crystal & space group & system & functional & result \\
\hline
Hf$_3$Cu$_4$ & #139 & - & r²SCAN & crystallographic density D$_x$ 11.77 g/cm^3; E$_{hull}$ (compound itself excluded from the hull) 38 meV per atom; crystal binding energy relative to isolated atoms 5.10 eV atom⁻¹; DOS at the Fermi level 0.37 per eV per atom \\
Ba$_4$As$_2$Se & #122 & no spin & r²SCAN & crystallographic density D$_x$ 5.20 g/cm^3; crystal binding energy relative to isolated atoms 4.02 eV atom⁻¹ \\